We ran r²SCAN on delta′-NTi2 [I41/amd, No. 141] and found that its bulk modulus B0 is 193 GPa. When MgNiCuSn [F-43m] is calculated with r²SCAN, the bulk modulus B0 is 112 GPa.